Simulation summary

CdLu2SiO6 (R-3); PBEsol; E_form -2.77 eV per atom
Al2Zn2MgSr (P-3m1, trigonal); MS2 (remark: doubtful: it includes the strain energy of another functional's geometry); E_form -0.17 eV per atom
Ga2BaTe4 (Cccm, orthorhombic); LDA; E_form -0.76 eV per atom
Hg3K6O (C2/m, monoclinic); HSE06; E_form -0.41 eV per atom
ScPdCu (I4mm); r2SCAN+SOC; E_form -0.58 eV per atom
ScSb3Se4TeS (Pm, monoclinic); rVV10; E_form -0.57 eV per atom
Ti2W2Te5Se3 (Pm, monoclinic); SevenNet-l3i5 (machine-learned potential) (remark: doubtful: it includes the strain energy of another functional's geometry); E_form -0.54 eV per atom
Mg3Pd6Ag2Au (C2/m); LDA (remark: doubtful: it includes the strain energy of another functional's geometry); E_form -0.47 eV per atom